Q: What does PBEsol give for the band of the Hf-F stretch of F bonded to Hf (6 modes per cell) on fluorinated monoclinic HfO2(-111), with 18.3 F per nm² (1.3 nm² cell) (remark: not checked against measurements; rough, from few k-points)?
A: The absolute IR intensity A per cell (E ∥ surface, both directions summed) is 310 km/mol.

Task: estimate the r2SCAN+rVV10 result for the band of the bend of OH bonded to Si (mixed with the Si-O stretch of OH bonded to Si; one mode per cell) at the reacting site before the step O-H* + HfCl4 → O-HfCl3* + HCl on dried amorphous SiO2, with strained, exposed Si and 1.4 free OH per nm² (1.5 nm² cell) (remark: not checked against measurements; one small patch, and a learned potential made the glass).
Answer: infrared intensity I_⊥ (per cell, field perpendicular to the surface plane) 54 km/mol

Task: estimate the PBEsol result for the band of the torsion of NH3 bonded to Al (mixed with the motion of the slab's own bonds; one mode per cell) on AlN(0001) with Al on-top site coverages θ(NH2) = 0.75 and θ(NH3) = 0.25 (supercell cross-section 1.0 nm²) (remark: not checked against measurements; the slab has an unscreened polarization field).
Answer: infrared intensity I_⊥ (per cell, field perpendicular to the surface plane) 9.9 km/mol

Q: What does r2SCAN+rVV10 give for the band of the antisymmetric Si-N stretch of NH bonded to two Si (mixed with the bend of NH bonded to two Si; motion of the slab's own bonds; 9 modes per cell) on β-Si3N4(0001) with 6.0 NH2 and 6.0 NH per nm² (1.5 nm² cell) (remark: not checked against measurements)?
A: The infrared intensity I_⊥ (per cell, field perpendicular to the surface plane) is 35 km/mol.